{"compound": "Cr3Si-type Nb3Si", "system": "In atom occupying a Si lattice site, on 1 of 16 sublattice sites", "method": "hybrid DFT (HSE06)", "DOS within ~0.4 eV of EF [states/eV per atom]": 0.805}
{"compound": "Ag2BaSb2", "space_group": "Cmme", "system": "Ca atom occupying a Ba lattice site, on 1 of 6 sublattice sites", "method": "hybrid DFT (HSE06)", "DOS within ~0.4 eV of EF [states/eV per atom]": 0.231}
{"compound": "ZnRu6Si5", "space_group": "C2/m", "method": "BEEF-vdW", "DOS within ~0.4 eV of EF [states/eV per atom]": 0.322}
{"compound": "W3NbSe7Te", "space_group": "P3m1", "system": "neutral Se vacancy (site 3 of 7), 48 atoms/cell", "method": "hybrid DFT (HSE06)", "DOS within ~0.4 eV of EF [states/eV per atom]": 0.247}
{"compound": "InRhFeHf", "space_group": "F-43m", "method": "BEEF-vdW", "DOS within ~0.4 eV of EF [states/eV per atom]": 0.421}
{"compound": "Si4CGe3", "space_group": "P-4m2", "system": "neutral Ge vacancy (site 1 of 2), 64-atom cell", "method": "optB88-vdW", "DOS within ~0.4 eV of EF [states/eV per atom]": 0.098}
{"compound": "GaCuTi4N2", "space_group": "P-6m2", "method": "optB86b-vdW", "DOS within ~0.4 eV of EF [states/eV per atom]": 0.588}
{"compound": "Cu7SrO12", "space_group": "Im-3", "method": "DFT (r2SCAN)", "DOS within ~0.4 eV of EF [states/eV per atom]": 0.427}
{"compound": "In2BSb3", "space_group": "I-4m2", "method": "DFT (PBEsol)", "DOS within ~0.4 eV of EF [states/eV per atom]": 0.177}
{"compound": "Rh2Mg2Sr", "space_group": "I4/mmm", "system": "Ca atom occupying a Mg lattice site, with 5.56% calcium", "method": "DFT (r2SCAN)", "DOS within ~0.4 eV of EF [states/eV per atom]": 0.474}
{"compound": "GaAg3Te4", "space_group": "I-42m", "system": "Se atom occupying a Te lattice site, on 1 of 16 sublattice sites", "method": "DFT (r2SCAN)", "DOS within ~0.4 eV of EF [states/eV per atom]": 0.576}
{"compound": "Mo3N2", "space_group": "R-3m", "system": "O substituting for N, 1 in 14", "method": "hybrid DFT (HSE06)", "DOS within ~0.4 eV of EF [states/eV per atom]": 0.406}
{"compound": "La2Ir3AgSb4", "space_group": "C222", "method": "DFT (PBEsol)", "DOS within ~0.4 eV of EF [states/eV per atom]": 0.477}
{"compound": "CuNi4Zr", "space_group": "F-43m", "method": "r²SCAN+rVV10", "DOS within ~0.4 eV of EF [states/eV per atom]": 0.647}
{"compound": "Ga8Cu4Y", "space_group": "C2/m", "method": "HSE12s", "DOS within ~0.4 eV of EF [states/eV per atom]": 0.234}
{"compound": "Au2Pd9Zr", "space_group": "P4/mmm", "system": "Cu atom occupying an Au lattice site, on 1 of 4 sublattice sites", "method": "DFT (r2SCAN)", "DOS within ~0.4 eV of EF [states/eV per atom]": 0.794}
{"compound": "SnY4Te4", "space_group": "C2/m", "system": "Cd atom occupying an Y lattice site (next to 1 Sn and 5 Te), with 8.33% cadmium", "method": "HSEsol", "DOS within ~0.4 eV of EF [states/eV per atom]": 0.124}
{"compound": "La2Au3Ag", "space_group": "Fmmm", "system": "Cd substituting for Au (site 1 of 2), 1 in 18", "method": "r²SCAN+SOC", "DOS within ~0.4 eV of EF [states/eV per atom]": 0.695}
{"compound": "AlB2-type MnB2", "system": "Li atom occupying a Mn lattice site, on 1 of 8 sublattice sites", "method": "DFT (r2SCAN)", "remark": "not the ground state", "DOS within ~0.4 eV of EF [states/eV per atom]": 0.298, "electron spin polarization in an energy window around EF [%]": 0.05, "net μ_spin per cell [Bohr magnetons]": 14.82, "max. atomic spin moment ms [Bohr magnetons]": 2.948}
{"compound": "TaMo2VS8", "space_group": "Pmm2", "system": "W atom occupying a Mo lattice site (site 2 of 2), on 1 of 4 sublattice sites", "method": "r²SCAN+rVV10", "DOS within ~0.4 eV of EF [states/eV per atom]": 0.461}
{"compound": "Ge4C", "space_group": "R-3m", "system": "Al atom occupying a Ge lattice site (site 3 of 4), on 1 of 24 sublattice sites", "method": "HISS", "DOS within ~0.4 eV of EF [states/eV per atom]": 0.073}
{"compound": "Ni6ZrGe6", "space_group": "P-31m", "system": "neutral Ge vacancy (site 2 of 3), 39 atoms/cell", "method": "DFT (r2SCAN)", "DOS within ~0.4 eV of EF [states/eV per atom]": 0.662}
{"compound": "AuCu6Sn5", "space_group": "P-6m2", "system": "neutral Cu vacancy (site 3 of 3), 36-atom cell", "method": "HSEsol", "DOS within ~0.4 eV of EF [states/eV per atom]": 0.299}
{"compound": "Sr5Ge2Sb", "space_group": "Fmmm", "system": "neutral Sb-on-Ge antisite, 32-atom cell", "method": "r²SCAN+SOC", "DOS within ~0.4 eV of EF [states/eV per atom]": 0.322}
{"compound": "Ni6Pd", "space_group": "I4/mmm", "system": "Au atom occupying a Pd lattice site, on 1 of 5 sublattice sites", "method": "r²SCAN+rVV10", "DOS within ~0.4 eV of EF [states/eV per atom]": 1.182, "electron spin polarization in an energy window around EF [%]": -73.77, "net μ_spin per cell [Bohr magnetons]": 23.83, "max. atomic spin moment ms [Bohr magnetons]": 0.842}
{"compound": "Rh3Ir3Sc2B4", "space_group": "P2/m", "method": "hybrid DFT (HSE06)", "DOS within ~0.4 eV of EF [states/eV per atom]": 0.240}
{"compound": "NbVN2", "space_group": "P-6m2", "system": "Sn substituting for Nb (site 2 of 2), 1 in 12", "method": "hybrid DFT (HSE06)", "DOS within ~0.4 eV of EF [states/eV per atom]": 0.214}
{"compound": "Sc5Te2", "space_group": "Cmcm", "system": "neutral Te vacancy (site 1 of 2), 28 atoms/cell", "method": "DFT (r2SCAN)", "DOS within ~0.4 eV of EF [states/eV per atom]": 0.979}
{"compound": "In2AgAu8", "space_group": "Immm", "method": "WC", "DOS within ~0.4 eV of EF [states/eV per atom]": 0.320}
{"compound": "Ti3Ir2Si3", "space_group": "Cmcm", "system": "Ag substituting for Ir, 1 in 12", "method": "BEEF-vdW", "DOS within ~0.4 eV of EF [states/eV per atom]": 0.670}
{"compound": "NbAlCN", "space_group": "P3m1", "system": "Mo atom occupying a Nb lattice site (next to 1 C and 4 N), on 1 of 12 sublattice sites", "method": "DFT (r2SCAN)", "DOS within ~0.4 eV of EF [states/eV per atom]": 0.163}
{"compound": "NiMgSi", "space_group": "P4/nmm", "system": "Au atom occupying a Ni lattice site, on 1 of 8 sublattice sites", "method": "DFT (LDA)", "DOS within ~0.4 eV of EF [states/eV per atom]": 0.490}